[PBE+D3(BJ)] BaBrI, neutral vacancy on the I sublattice in a sheet, 36-atom simulation cell, with respect to the elemental phases (remark: doubtful: it includes the strain energy of another functional's geometry): defect formation energy = 3.91 eV
[r2SCAN meta-GGA] orthorhombic zirconium titanate (ZrTiO4) [Pmc21, no. 26], neutral Ti on the Zr site, 24-atom simulation cell, with respect to the elemental phases (remark: doubtful: it includes the strain energy of another functional's geometry): defect formation energy = 0.64 eV
[DFT-LDA] hexagonal InGaSe2 [P-6m2, no. 187], neutral vacancy on the Se sublattice (next to 3 Ga), 32-atom simulation cell, with respect to the elemental phases (remark: doubtful: it includes the strain energy of another functional's geometry): defect formation energy = 3.20 eV
[PET-OMat-S (machine-learned potential)] trigonal MoVSTe3 [P3m1, no. 156], neutral Mo on the vanadium site, 24-atom simulation cell, with respect to the elemental phases (remark: doubtful: it includes the strain energy of another functional's geometry): defect formation energy = 0.26 eV
[PET-OMat-S (machine-learned potential)] rhombohedral In2Ga2AlAs5 [R3m, no. 160], neutral As on the Ga site (site 2 of 2), 40-atom simulation cell, with respect to the elemental phases: defect formation energy = 1.59 eV
[PET-OMAD-S (machine-learned potential)] hexagonal TaNbCN [P63mc, no. 186], neutral C on the N site, 32-atom supercell at -0.8% equibiaxial strain parallel to (0001), pure elements as reservoirs: defect formation energy = 1.33 eV
[PET-OMAD-S (machine-learned potential)] hexagonal TaMoC2 [P-6m2, no. 187], neutral Ta on the Mo site, 36-atom simulation cell, with respect to the elemental phases: defect formation energy = 0.01 eV
[DFT-LDA] orthorhombic Sc2AlN3 [Immm, no. 71], neutral vacancy on the Sc sublattice, 30-atom simulation cell, with respect to the elemental phases (remark: doubtful: it includes the strain energy of another functional's geometry): defect formation energy = 9.66 eV
[DFT (PBE)] orthorhombic W2MoSi6 [C222, no. 21], neutral Mo on the W site, 36-atom simulation cell, with respect to the elemental phases (remark: doubtful: it includes the strain energy of another functional's geometry): defect formation energy = -0.60 eV
[MACE-MPA-0 (machine-learned potential)] rhombohedral Ga2PSb [R3m, no. 160], neutral vacancy on the Ga sublattice (next to 3 P and 1 Sb), 32-atom simulation cell, with respect to the elemental phases: defect formation energy = 1.75 eV
[WC] cubic hafnium(IV) silicate (HfSiO4) [F-43m, no. 216], neutral vacancy on the O sublattice, 24-atom simulation cell, with respect to the elemental phases (remark: doubtful: it includes the strain energy of another functional's geometry): defect formation energy = 5.96 eV
[PBE+D3(BJ)] WTaSe3Te [P3m1], neutral Te interstitial, 24-atom cell, from the pure elements: defect formation energy = 2.91 eV
[optB88-vdW] Si8CGe7 [P1], neutral Si vacancy (site 4 of 4), 32-atom cell, from the pure elements (remark: doubtful: it includes the strain energy of another functional's geometry): defect formation energy = 1.96 eV
[r2SCAN meta-GGA] In4TeSeS2 [P3m1], neutral Te vacancy, 32-atom cell, from the pure elements (remark: doubtful: it includes the strain energy of another functional's geometry): defect formation energy = 1.44 eV
[DFT (PBEsol)] monoclinic In5Ga2P7 [Cm, no. 8], neutral vacancy on the In sublattice (site 3 of 3), 28-atom simulation cell, with respect to the elemental phases: defect formation energy = 3.85 eV
[MACE-MPA-0 (machine-learned potential)] hexagonal NbWSe4 [P-6m2, no. 187], neutral interstitial Se, 54-atom simulation cell, with respect to the elemental phases (remark: doubtful: it includes the strain energy of another functional's geometry): defect formation energy = 2.98 eV
[DFT (PBE)] Mo3SSe3Te2, neutral vacancy on the Se sublattice (site 2 of 3) in a sheet, 27-atom simulation cell, with respect to the elemental phases (remark: doubtful: it includes the strain energy of another functional's geometry): defect formation energy = 2.48 eV
[DFT-LDA] triclinic NbWMo2S8 [P1, no. 1], neutral vacancy on the S sublattice (site 3 of 8), 24-atom simulation cell, with respect to the elemental phases (remark: doubtful: it includes the strain energy of another functional's geometry): defect formation energy = 4.03 eV
[DFT (PBE)] rhombohedral Na2ClBr [R-3m, no. 166], neutral vacancy on the Na sublattice, 28-atom simulation cell, with respect to the elemental phases (remark: doubtful: it includes the strain energy of another functional's geometry): defect formation energy = 4.17 eV
[PET-OMat-S (machine-learned potential)] rhombohedral Li2ClBr [R-3m, no. 166], neutral vacancy on the Li sublattice, 28-atom simulation cell, with respect to the elemental phases: defect formation energy = 3.61 eV
[DFT (PBEsol)] IrO2 [P42/mnm], neutral O vacancy, 24-atom cell, O-rich: defect formation energy = 3.60 eV
[optB86b-vdW] triclinic BiSb5Te9 [P1, no. 1], neutral vacancy on the Te sublattice (site 6 of 9), 30-atom simulation cell, with respect to the elemental phases (remark: doubtful: it includes the strain energy of another functional's geometry): defect formation energy = 1.78 eV
[PBE+D3] monoclinic Bi4Se3Te3 [Pm, no. 6], neutral vacancy on the Bi sublattice (site 6 of 8), 40-atom simulation cell, with respect to the elemental phases (remark: doubtful: it includes the strain energy of another functional's geometry): defect formation energy = 1.88 eV
[DFT (PBEsol)] tetragonal thallium indium selenide, neutral vacancy on the Se sublattice, 32-atom simulation cell, with respect to the elemental phases: defect formation energy = 1.95 eV